Compound & Symmetry & System & Functional & Remark & Result & expt. \\
\hline
Cl$_{2}$GeLa$_{2}$ & R-3m, no. 166 & +1.6% biaxial strain in the (0001) plane & HSE06+D3 & - & calculated band gap 0.89 eV & - \\
As$_{2}$BaCa$_{4}$P$_{2}$Sr & I4mm, no. 107 & - & PBEsol & - & electron effective mass 0.30 electron masses & - \\
In$_{2}$NiPd & P3m1, no. 156 & - & PBEsol & - & calculated band gap 0.00 eV & - \\
AuCu3-type Sn$_{3}$Y & Pm-3m, no. 221 & - & LDA & - & volume 24.2 Å³ per atom & - \\
Br$_{2}$ClRb$_{3}$ & P-3m1, no. 164 & - & r2SCAN & - & shear modulus (Hill average) 7.45 GPa; Young's modulus (Hill average) 19.15 GPa; elastic constant C11 24.37 GPa; elastic constant C12 8.17 GPa; elastic constant C13 12.01 GPa & - \\
Ca$_{3}$Y & P4/mmm, no. 123 & - & PBEsol & - & density of states within about 0.2 eV of the Fermi level 1.843 states/eV per atom; mean Fermi velocity 1.652 10⁵ m/s; energy relative to the P4/nmm structure 60.20 meV/atom & - \\
CoNiSi & P4/nmm, no. 129 & - & mBEEF & doubtful & formation energy -0.30 eV per atom & - \\
Mo$_{6}$SiSn & P4/mmm, no. 123 & - & PBEsol & - & density of states within about 0.2 eV of the Fermi level 0.832 states/eV per atom; shear modulus (Hill average) 56.95 GPa; Young's modulus (Hill average) 158.3 GPa; elastic constant C11 322.4 GPa; elastic constant C12 192.7 GPa; elastic constant C13 208.9 GPa & - \\
AlIn$_{3}$N$_{6}$Sc$_{2}$ & P3m1, no. 156 & +3.6% biaxial strain in the (0001) plane & r2SCAN & - & calculated smallest direct gap 1.702 eV & - \\
O$_{5}$V$_{2}$ & Pmma, no. 51 & - & r2SCAN & - & density 3.802 g/cm³; mean distance to the nearest neighbour 1.744 Å; lattice constant a 7.066 Å; lattice constant b 3.503 Å; lattice constant c 6.419 Å; mean distance from the V site to its first shell of neighbours 1.894 Å & O5V2 (Pmmn): density 3.352 g/cm³ (295.8 K) \\
Fe$_{6}$NSc$_{2}$ & P4/mmm, no. 123 & on the lattice of Fe6Ga2N & HSE06 & - & calculated band gap 0.00 eV & - \\
AsSbZn & P3m1, no. 156 & -3% biaxial strain in the (0001) plane & r2SCAN & - & density of states within about 0.2 eV of the Fermi level 0.330 states/eV per atom; mean Fermi velocity 10.30 10⁵ m/s; energy relative to the unstrained cell 14.74 meV/atom; mean in-plane stress, positive in tension -3.631 GPa & - \\